First-principles data

We ran hybrid DFT (HSE06) on CaBaSi₄ in No. 119 and found that its DOS within ~0.2 eV of E_F is 0.275 states/eV per atom.
We ran SCAN on Ag₂Mg₂Ca in No. 139 and found that its DOS within ~0.2 eV of E_F is 0.458 states/eV per atom.
We ran OFR2 on SrRuIrSe6 in P312 and found that its DOS within ~0.2 eV of E_F is 0.524 states/eV per atom.
When CuAl7 in Fm-3m is calculated with DFT-PBEsol, the DOS within ~0.2 eV of E_F is 0.313 states/eV per atom.
We ran DFT (LDA) on V6AlGe in Amm2 and found that its DOS within ~0.2 eV of E_F is 0.787 states/eV per atom.
When TiNi in No. 11 is calculated with DFT (r2SCAN), the DOS within ~0.2 eV of E_F is 0.502 states/eV per atom and the average Fermi velocity is 2.706 10⁵ m/s.
We ran r2SCAN+D3(BJ) on Au3SF2 in Immm (+0.8% uniaxial strain along [100]) and found that its DOS within ~0.2 eV of E_F is 0.220 states/eV per atom, its energy relative to the unstrained structure is 0.210 meV atom⁻¹ and its longitudinal stress in uniaxial tension (+) or compression (−) is 0.520 GPa.
We ran DFT (r2SCAN) on ZnPt₂Rh in No. 65 (-4.5% biaxial strain in the (001) plane, other dimensions held) and found that its DOS within ~0.2 eV of E_F is 0.679 states/eV per atom, its average Fermi velocity is 5.555 10⁵ m/s, its energy relative to the unstrained structure is 117.1 meV atom⁻¹ and its average in-plane stress (σ_xx + σ_yy)/2 (tensile > 0) is -32.56 GPa.
When Au₂As in No. 225 is calculated with MS1, the DOS within ~0.2 eV of E_F is 0.270 states/eV per atom and the average Fermi velocity is 8.821 10⁵ m/s.
We ran r2SCAN+SOC on Sc2TiC2 in C2/c (on the lattice of Sc2VC2) and found that its DOS within ~0.2 eV of E_F is 0.453 states/eV per atom.
When AlGa₂PSb₂ in No. 156 is calculated with MS-PBEl, the DOS within ~0.2 eV of E_F is 0.031 states/eV per atom.
When Cu₄Pd₃Ir in No. 123 is calculated with WC, the DOS within ~0.2 eV of E_F is 0.995 states/eV per atom.
We ran DFT-PBEsol on Sn₂CGe in No. 186 (-3.6% biaxial strain in the (10-10) plane) and found that its DOS within ~0.2 eV of E_F is 0.206 states/eV per atom, its energy relative to the unstrained structure is 26.90 meV atom⁻¹ and its average in-plane stress (σ_xx + σ_yy)/2 (tensile > 0) is -5.580 GPa.
We ran r2SCAN+rVV10 on IrAgCuAl in F-43m and found that its DOS within ~0.2 eV of E_F is 0.335 states/eV per atom and its average Fermi velocity is 7.856 10⁵ m/s.
We ran hybrid DFT (HSE06) on Rh₂Cd in No. 227 and found that its DOS within ~0.2 eV of E_F is 0.606 states/eV per atom.
We ran hybrid DFT (HSE06) on VTi in No. 74 (remark: doubtful: the cell's symmetry or starting geometry may have kept it from a lower structure) and found that its DOS within ~0.2 eV of E_F is 0.821 states/eV per atom and its average Fermi velocity is 3.291 10⁵ m/s.
When Ga₃Rh₂CuSc₃ in No. 189 is calculated with hybrid DFT (HSE06), the DOS within ~0.2 eV of E_F is 0.487 states/eV per atom.
When Al₂B in No. 164 is calculated with BEEF-vdW, the DOS within ~0.2 eV of E_F is 0.419 states/eV per atom and the average Fermi velocity is 8.871 10⁵ m/s.
We ran AM05 on Cr₅Ta₃ in No. 123 and found that its DOS within ~0.2 eV of E_F is 0.604 states/eV per atom.
We ran r2SCAN-L on InAgHf in No. 194 and found that its DOS within ~0.2 eV of E_F is 0.727 states/eV per atom.
We ran DFT-PBEsol on PtW in No. 51 and found that its DOS within ~0.2 eV of E_F is 0.650 states/eV per atom, its average Fermi velocity is 4.024 10⁵ m/s, its Hill-averaged shear modulus G_H is 164.5 GPa, its Hill-averaged Young's modulus is 422.9 GPa, its ħω_p (directional average) is 5.142 eV and its direction-averaged resistivity scaling figure of merit (ρ_0λ) is 9.758 10⁻¹⁶ Ω m².
When Nb₂V₂CN in No. 156 is calculated with BEEF-vdW, the DOS within ~0.2 eV of E_F is 0.495 states/eV per atom.
We ran hybrid DFT (HSE06) on LaYC4 in Cmmm and found that its DOS within ~0.2 eV of E_F is 0.249 states/eV per atom.
When NiMn₃ in No. 221 is calculated with r2SCAN+SOC (remark: doubtful: a missing or small moment may come from starting with too little spin, or none), the DOS within ~0.2 eV of E_F is 1.211 states/eV per atom.
We ran r2SCAN+D3(BJ)+SOC on TaRh2B4 in Immm (+1.5% uniaxial strain along [001]) and found that its DOS within ~0.2 eV of E_F is 0.209 states/eV per atom, its energy relative to the unstrained structure is 2.938 meV atom⁻¹ and its longitudinal stress in uniaxial tension (+) or compression (−) is 6.827 GPa.
We ran DFT-PBEsol on BaMgPd2Zn in I-4m2 and found that its DOS within ~0.2 eV of E_F is 0.376 states/eV per atom, its ħω_p (directional average) is 4.082 eV, its free-carrier plasma energy in the ab plane is 4.494 eV, its bare c-axis plasma frequency ω_p,c is 3.096 eV, its direction-averaged resistivity scaling figure of merit (ρ_0λ) is 19.58 10⁻¹⁶ Ω m² and its ρλ perpendicular to the c-axis is 16.63 10⁻¹⁶ Ω m².
When ZnRuBa₂N in No. 123 is calculated with HISS+SOC, the DOS within ~0.2 eV of E_F is 0.490 states/eV per atom.
When Hf3Se2 in I4/mmm (+1.5% uniaxial strain along [110]) is calculated with DFT (r2SCAN), the DOS within ~0.2 eV of E_F is 0.299 states/eV per atom.
We ran DFT-PBEsol on NiIrSi₄ in No. 166 and found that its DOS within ~0.2 eV of E_F is 0.224 states/eV per atom, its Hill-averaged shear modulus G_H is 45.07 GPa, its Hill-averaged Young's modulus is 124.6 GPa, its second-order elastic constant C11 is 236.6 GPa, its second-order elastic constant C12 is 146.6 GPa and its second-order elastic constant C13 is 136.2 GPa.
When Ga₂As₂STe₅ in No. 160 is calculated with r2SCAN+rVV10, the DOS within ~0.2 eV of E_F is 0.189 states/eV per atom.
We ran HSE06+D3(BJ) on 1T-TaS₂ (+2.4% uniaxial strain along [11-20]) and found that its DOS within ~0.2 eV of E_F is 0.431 states/eV per atom, its average Fermi velocity is 6.137 10⁵ m/s, its energy relative to the unstrained structure is 6.067 meV atom⁻¹ and its longitudinal stress in uniaxial tension (+) or compression (−) is 4.439 GPa.
We ran SCAN on ScAuAg in I4mm and found that its DOS within ~0.2 eV of E_F is 0.334 states/eV per atom and its average Fermi velocity is 5.853 10⁵ m/s.